First-principles data

PbMn2Cl6 (P-31m, no. 162), under uniaxial strain of -2% in the [0001] direction by GGA-PBEsol → average transverse strain 0.629 %
FeIr2Zn (P4/mmm, no. 123), +3% equibiaxial strain in (001) by MVS → average DOS within approximately ±0.4 eV of the Fermi level 0.645 states/eV per atom, spin polarization near the Fermi level -4.64 %, maximum site-projected spin moment 3.254 μ_B
TiCo3CuAl (Amm2, no. 38) by EAM (force field) (remark: without LO-TO splitting) → highest phonon wavenumber at q = 0 (without LO–TO splitting) 324 cm^-1
diaboleite (H4Pb2CuO4Cl2) by HSE → net magnetic moment μ 0.08 μB/atom
Mg2Hg2SSe3 (P3m1, no. 156), constrained to the Mg2Cd2SSe3 lattice by HSE → mean NN distance 2.557 Å, Hg-site bond length averaged over the 4 nearest neighbours 2.623 Å
Ca2Pt2Al (Immm, no. 71), under uniaxial strain of +1.5% in the [001] direction by LDA → computed band-gap energy 0.00 eV
LiLuCl4 (I4_1/a, no. 88), +2.4% equibiaxial strain in (100) by r²SCAN (remark: doubtful) → conduction-band effective mass 2.93 m_e
AlBNP (C2/m, no. 12), under 5 GPa by rev-vdW-DF2 → conduction-band effective mass 0.50 m_e
Mo2SSeTe2 (R3m, no. 160) by r2SCAN+D3(BJ) → V/N 21.9 Å³/atom
ordered AlAs0.8Sb0.2 (Imm2, no. 44), +3.6% equibiaxial strain in (001) by HSE → longest center-to-vertex distance in the Al coordination polyhedron 2.678 Å, out-of-plane strain normal to (001) -3.545 %
GaAl2BN4 (P2/m, no. 10) by PET-OMat-S (machine-learned potential) → E_f -0.37 eV/atom
Sc4CoCu3 (P4/mmm, no. 123), -3.6% equibiaxial strain in (001) by HSE → net magnetic moment μ 0.06 μB/atom
Ti2Ag (I4/mmm, no. 139) by MACE-MPA-0 (machine-learned potential) → V/N 17.2 Å³/atom
HfZr6N7 (R-3m, no. 166) by OFR2 → average DOS within approximately ±0.4 eV of the Fermi level 0.335 states/eV per atom
Mo2CrTaN4 (P-3m1, no. 164), constrained to the Mo2CrRuN4 lattice by TM → computed band-gap energy 0.00 eV
In4B2P5Sb (P3m1, no. 156), constrained to the Ga4B2P5Sb lattice by AM05 (remark: doubtful) → average DOS within approximately ±0.4 eV of the Fermi level 0.136 states/eV per atom